monoclinic HfO2 [P21/c], Sn on Hf's site next to interstitial O, charge 0, on the O site with 3 Hf at 2.04 to 2.14 Å, atom: Hf with 8 O at 2.07 to 2.28 Å, 2.2 Å from the defect by HSE06 ΔSCF on r2SCAN geometries (remark: such values missed their lab check, which had only other elements; the frozen core may make Hf's shifts 10 to 20% too large) -> change in hafnium 4f binding energy from its perfect-crystal value 0.23 eV
monoclinic HfO2(001) on amorphous SiO2, Hf atom (bonded to 6 O at 1.88 to 2.73 Å; 2.6 Å from the defect's centre; 0.7 Å into the monoclinic HfO2 from the interface) at an O vacancy (charge +2; 2.6 Å into the monoclinic HfO2 from the interface) in a stack by r2SCAN ΔSCF on HSE06 geometries (remark: atoms' shifts narrowly missed their lab check; one small model of the interface; the frozen core made Hf's shifts 21% too large in test molecules) -> Hf 4f BE shift vs. the same atom without the defect 0.64 eV